First-principles data

| formula | system | theory | remark | QCC C_Q for In-115 [MHz] | electric field gradient asymmetry parameter |
|---|---|---|---|---|---|
| amorphous InGaZnO4 (cooled at 270 K/ps) | In atom (neighbours O at 2.05, 2.09, 2.11, 2.13 and 2.16 Å; nearest metal Zn at 3.07 Å; 2.3 Å from the defect) at an O vacancy (charge +2; the missing O was bonded to 3 In and 1 Ga; nearest metals In at 2.2 Å, In at 2.3 Å, Ga at 2.3 Å, In at 2.7 Å and In at 3.4 Å) | HSE06 on r2SCAN geometries | such values missed their lab check, which had only other elements; a learned potential made the glass; the structure isn't a minimum in HSE06 | 303 | 0.28 |
| amorphous In-Ga-O with In:Ga = 1:1 | In atom (bonded to 6 O; 3.73 Å from the defect) at an O vacancy holding one H (charge -1; as H on metal; the missing O was bonded to 2 In and 1 Ga; nearest metals In at 1.8 Å, In at 2.1 Å, Ga at 2.1 Å, In at 3.7 Å and Ga at 3.7 Å) | DFT-r2SCAN | such values missed their lab check, which had only other elements; a learned potential made the glass; metals trap two of the electrons, and in HSE06 such forms are almost never as stable as charge +1 | 254 | 0.39 |